r2SCAN on HSE06 geometries gives the vacancy-Al pair (VO–AlGe) in rutile GeO2 in #136 (charge 0, spin 1/2, about C2v symmetry, nucleus: Ge with 5 O at 1.83 to 1.90 Å, with the most spin, mean of 2 alike) (remark: this charge is never the stable one; the isotropic part lacks core polarization) an a_iso(⁷³Ge) of -216 MHz and a ⁷³Ge dipolar hyperfine constant T (A∥ = a_iso + 2T) of -6.95 MHz.
DD-PBE0 on HSE06 geometries predicts that interstitial vanadium (V, which isn't a vacancy) in diamond-cubic Ge in Fd-3m (at the measured lattice, charge +1, spin 2, about Td symmetry, nucleus: Ge with 4 Ge at 2.43 to 2.45 Å, 5.01 Å from the atom with the most spin, mean of 4 alike) (remark: a mean over unlike nuclei or directions; the isotropic part lacks core polarization) has an a_iso(⁷³Ge) of -4.05 MHz and a ⁷³Ge dipolar hyperfine constant T (A∥ = a_iso + 2T) of -0.04 MHz.
PBEsol on HSE06 geometries predicts that the H-Ga pair (H_i–Ga_Si) in zinc-blende SiGe (an ordered alloy, charge -1, spin 1/2, about Cs symmetry, nucleus: Ge with 1 H at 1.72 Å, 2 Si at 2.36 Å and 1 Ga at 2.40 Å, 3.29 Å from the atom with the most spin) (remark: this charge is never the stable one; probably depends on the cell's size; the isotropic part lacks core polarization) has an a_iso(⁷³Ge) of -18.4 MHz and a ⁷³Ge dipolar hyperfine constant T (A∥ = a_iso + 2T) of -5.78 MHz.